Computed values

1. orthorhombic CdSeO₃ in Pnma, N_O (1-fold site), 4.17% N: PBEsol theoretical widest gap near the Fermi level 2.268 eV, theoretical gap between filled and empty levels 0.537 eV
2. Si, Ge_Si, 1 in 54: PBE theoretical widest gap near the Fermi level 0.606 eV, theoretical gap between filled and empty levels 0.606 eV; vs expt.: undoped Si (crystalline, Fd-3m): band gap 1.1 eV
3. Sc2InAlO6 in R3, Er substituting for Sc (site 2 of 2), 1 in 8: r2SCAN (remark: doubtful) theoretical widest gap near the Fermi level 3.445 eV
4. orthorhombic Y₄SeSTe₄ in Imm2, V_Y⁰ (next to 1 S and 2 Se), 30-atom cell: r2SCAN theoretical widest gap near the Fermi level 0.500 eV, theoretical gap between filled and empty levels 0.000 eV